First-principles data

α-cristobalite SiO2(101) surface with 4.9 single silanol groups per nm², surface O atom (bonded to Si, and to Hf of the adsorbate; 0.4 Å below the adsorbate-free surface's top heavy atom) beside the adsorbed product of the step O-Hf(C5H5)(NMe2)2* + NH3 → O-Hf(C5H5)(NH2)(NMe2)* + HNMe2 (earlier: HfCp(NMe2)3 binds at O-H and loses NMe2 as HNMe2), θ = 0.61 nm⁻² by r2SCAN ΔSCF on r2SCAN+rVV10 geometries (remark: its lab check passed, but had no case like this; the product may have lower forms) -> O 1s BE (vs. E_vac of the adsorbate-free surface, one-point calibration to experiment) 536.75 eV, O 1s binding energy shift relative to the substrate peak -1.22 eV, O 1s initial-state shift vs. the substrate line -0.51 eV, O 1s final-state shift vs. the substrate line -0.71 eV
gaseous SF4Br⁻, singlet, anion of: bromotetrafluorosulfur by ωB97X-D3(BJ) -> Hirshfeld charge on S 0.42 e, algebraically smallest Hirshfeld charge of an individual fluorine atom -0.25 e, maximum Hirshfeld atomic charge q_max(F) -0.10 e, Hirshfeld charge on Br -0.64 e
bare W(110), surface W atom (bonded to 10 W, and to S and F of the adsorbate; level with the adsorbate-free surface's top heavy atom) beside reacted SF6 (split into FS (on W) and 5 × F (on W)), coverage 0.88 per nm² by RPBE ΔSCF on r2SCAN+rVV10 geometries (remark: its lab check passed, but had no case like this; other products may be lower) -> binding energy of the W 4f7/2 photoemission line (zero at the Fermi level, calibrated using one measured line) 31.39 eV, W 4f7/2 binding energy shift relative to the substrate peak -0.01 eV
otherwise hydrogen-terminated Si(001) 2x1 surface, reaction H2O(g) → OH* + H* (dissociative adsorption) at the two atoms of one dimer (bare Ge and bare Ge), in-plane supercell area 2.36 nm² by ωB97M-V//r2SCAN+rVV10 (remark: not checked against measurements) -> adsorption energy before reaction, E(adsorbed) − E(separated) -0.68 eV, energy of reaction, from isolated reactants to product -1.57 eV
β-Si3N4 (#176), P_Si–P_Si pair, charge +1, spin 1/2, about C1 symmetry, nucleus: Si with 4 N at 1.73 to 1.76 Å, 2.94 Å from the atom with the most spin by hybrid DFT (HSE06) (remark: this charge is never the stable one) -> N↑ − N↓ in the atom's Voronoi cell 0.004 electrons, s contribution to the site's PAW-sphere spin magnetisation 0.002 electrons, N_p↑ − N_p↓ in the atom's PAW sphere 0.001 electrons, d contribution to the site's PAW-sphere spin magnetisation 0.001 electrons
bare Rh(111), Si atom (in C2H6NSi; bonded to N, and to 3 Rh of the surface) of reacted SiH3(NMe2) (split into C2H6NSi (on Rh) and 3 × H (on Rh)), coverage 1.01 per nm² by r2SCAN ΔSCF on r2SCAN+rVV10 geometries (remark: not checked against measurements; other products may be lower) -> core-level Si 2p3/2 binding-energy shift (relative to Si bonded to 3 H and N in gaseous SiH3(NMe2), after adding the adsorbate-free surface's work function) -2.23 eV, initial-state part of the Si 2p3/2 shift (relative to Si bonded to 3 H and N in gaseous SiH3(NMe2), after adding the adsorbate-free surface's work function) 1.32 eV, final-state (screening) part of the Si 2p3/2 shift (relative to Si bonded to 3 H and N in gaseous SiH3(NMe2), after adding the adsorbate-free surface's work function) -3.55 eV
gas-phase reaction ZrCl3(NEt2) → ZrHCl3 + EtN=CHMe by transition-state theory on ωB97M(2)//PBE0-D3(BJ) (remark: not checked against measurements; the saddle lies below the separated products) -> log10(k∞/s⁻¹) at 200 °C -6.5, log10(k∞/s⁻¹) at 300 °C -3.0, log10(k∞/s⁻¹) at 400 °C -0.5
Ge4Se3S (P-1), Cu on Ge's site, an ordered alloy, on the 2i site with 1 S + 2 Se neighbours at a mean 2.53 Å by hybrid DFT (HSE06) (remark: may be too deep; less sure for a partly filled d or f shell; this method missed its lab check) -> E(0/-) - E_VBM 0.07 eV, E_CBM - E(0/-) 1.40 eV
AlBr adsorbed on the Mo (321) facet by detailed balance with unit sticking on r2SCAN+rVV10//rev-vdW-DF2 (remark: the same calculation in rev-vdW-DF2 missed its lab check on binding energies; some starts fell apart, so it may be short-lived) -> desorption rate constant at 200 °C, log10(k/s⁻¹) -29.8, desorption rate constant at 300 °C, log10(k/s⁻¹) -21.8, desorption rate constant at 400 °C, log10(k/s⁻¹) -16.2
non-polar orthorhombic (Pbcn) HfO2 with Y on 12.5% of the cation sites, Ge on 6.25% of the cation sites and compensating vacancies on 3.12% of the O sites, stress-free, one quasi-random Hf26Y4Ge2O62 cell by DFT (r2SCAN) (remark: not checked against measurements) -> smallest of the three pseudocubic lattice parameters 4.960 angstrom, intermediate pseudocubic lattice parameter 5.214 angstrom, maximum pseudocubic lattice parameter 5.732 angstrom
reduced-density amorphous InGaZnO4 (ρ = 5.24 g cm⁻³), Ga atom (bonded to 4 O; 2.82 Å from the defect) at an O vacancy (charge 0; the missing O was bonded to 1 In, 1 Ga and 1 Zn; nearest metals Zn at 1.7 Å, In at 1.7 Å, Ga at 2.8 Å, In at 3.1 Å and Ga at 3.3 Å) by DFT (r2SCAN) (remark: such values missed their lab check; a learned potential made the glass) -> C_Q (e²qQ/h) of ⁷¹Ga 19.9 MHz, asymmetry η_Q of the quadrupole coupling tensor 0.40
interstitial H near the interface of amorphous SiO2 on amorphous InGaZnO4 (model 2), host a-InGaZnO4, depth from interface 2: 5.1 Å, bonded neighbors: 1 O at q = +1, 1 Ga at q = -1 by hybrid DFT (HSE06) (remark: one site in one model; one charge is only metastable; this method missed its lab check) -> ε(+1/-1) − E_VBM, a-InGaZnO4 3.83 eV, (+1/-1) charge transition level below the CBM of amorphous InGaZnO4 -1.20 eV, ε(+1/-1) − E_VBM, a-SiO2 4.58 eV, (+1/-1) charge transition level below the CBM of amorphous SiO2 2.89 eV
CHOH(ads) → HCO(ads) + H(ads) on Si-terminated TaSi2(10-12) by harmonic transition-state theory on RPBE//rev-vdW-DF2 (remark: the surface itself rearranges) -> log10 k_fwd (s⁻¹) at 200 °C 9.4, log10 k_fwd (s⁻¹) at 300 °C 10.0, log10 k_fwd (s⁻¹) at 400 °C 10.5, log10 of the reverse rate constant in s⁻¹ at 300 °C, per site at unit coverages 4.8
the gas-phase dissociation Mo(NtBu)2H → Mo(NtBu)H + NtBu by B2GP-PLYP-D3(BJ)//ωB97X-D3(BJ) (remark: not checked against measurements; the double hybrid and the other functionals disagree) -> dissociation energy at 0 K 5.40 eV
the reaction CN* → C* + N* on Si-terminated C54-TiSi2(111) by harmonic transition-state theory on r2SCAN+rVV10//rev-vdW-DF2 (remark: the same calculation in rev-vdW-DF2 missed its lab check on barriers; the surface itself rearranges) -> log10 k_fwd (s⁻¹) at 200 °C 2.3, log10 k_fwd (s⁻¹) at 300 °C 4.2, log10 k_fwd (s⁻¹) at 400 °C 5.6, log10 of the reverse rate constant in s⁻¹ at 300 °C, per site at unit coverages -7.5
non-crystalline Al2O3 with 7.2 surface OH groups per square nanometer, reaction Mo(CO)6 → Mo(CO)5* + CO at a full inhibitor layer of pivalic acid (bound by tBuCOOH + OH* → C5H9O2* + H2O; 3.6 per nm²), less one molecule per cell,, in-plane cell area 1.11 nm² by HSE06-D3(BJ)//r2SCAN+rVV10 (remark: not checked against measurements; one patch of a glass that a learned potential made; the slab has a lower form) -> apparent barrier (transition state vs. separated reactants) 1.56 eV, reaction barrier from the adsorbed state 2.15 eV, reaction energy from the separated reactants to the adsorbed products 1.52 eV, ΔE_r for non-interacting reactants going to non-interacting products 1.23 eV